Computed values

* α-Ta2C [P-3m1], Sc substituting for Ta, 1 in 18: DFT-PBEsol substitution energy E_sub 0.59 eV
* InTaO4 [Cmmm]: GW (G0W0@r²SCAN) theoretical min. direct gap 4.200 eV
* Ag₃BrI₂ [Imm2], (010) surface, 13.5 Å film: hybrid DFT (HSE06) theoretical min. direct gap 2.664 eV
* MgInAl [P4/nmm], neutral Al-on-In antisite, 54-atom cell: hybrid DFT (HSE06) (remark: doubtful) D(E) averaged from about 0.4 eV below to about 0.4 eV above EF 0.409 states/eV per atom